DFT results

With HSE06, we obtain for the (100) surface of Ba5Mg (C2/m) (6.8 Å film) (remark: doubtful: it includes the strain energy of another functional's geometry) a surface energy γ of 0.30 J/m2.

With r2SCAN+SOC, we obtain for substitutional palladium on the iridium site (PdIr) in InIr2Sc (P4/mmm) (substituted fraction x = 1/16) (remark: doubtful: it includes the strain energy of another functional's geometry) a substitution energy E_sub of -0.31 eV.

Calculations on a neutral interstitial hydrogen atom (H_{i}) in Ir4TiLa2Ge3 (P-4m2) (supercell size: 30 atoms) with r2SCAN yield an average DOS within approximately ±0.4 eV of the Fermi level of 0.620 states/eV per atom.

Calculations on substitutional arsenic on the sulfur site (AsS) (site 7 of 7) in SnW3S7Se (P3m1) (substituted fraction x = 1/21) with PET-OMAD-S (machine-learned potential) (remark: doubtful: it includes the strain energy of another functional's geometry) yield a substitution energy E_sub of 1.57 eV.

Calculations on an AgLaOSe(100) slab (P4/nmm) (slab thickness = 10.2 Å) with HISS yield an ionization energy of 4.30 eV.

With TM, we obtain for substitutional strontium on the titanium site (SrTi) in delta′-Ti2N (substituted fraction x = 1/20) an average DOS within approximately ±0.4 eV of the Fermi level of 0.559 states/eV per atom.

With vdW-DF2, we obtain for NiCoP (P4/nmm) an average DOS within approximately ±0.4 eV of the Fermi level of 0.392 states/eV per atom.

Calculations on a CrN(11-20) slab (P6_3/mmc) (slab thickness = 5.3 Å) with PBEsol yield an average DOS within approximately ±0.2 eV of the Fermi level of 0.651 states/eV per atom, a spin polarization around the Fermi energy of 7.44 % and a maximum atom-resolved spin moment of 1.038 Bohr magnetons.

With GAM, we obtain for an Al3NiY3Ge2(10-10) slab (P-62m) (slab thickness = 6.0 Å) an average DOS within approximately ±0.2 eV of the Fermi level of 0.447 states/eV per atom.

With PBEsol, we obtain for Sn2Ge8S2TeSe7 (Pm) a mixing enthalpy with respect to R3m SnGe4SSe4 and R3m SnGe4STe4 of 4.767 meV/atom.

Calculations on MoNbHf4C6 (Amm2) with mBEEF (remark: doubtful: it includes the strain energy of another functional's geometry) yield a formation enthalpy of -0.59 eV per atom.

With HISS+SOC, we obtain for the (100) surface of Pb2SeTe (I41/amd) (15.7 Å film) an ionization energy of 4.77 eV.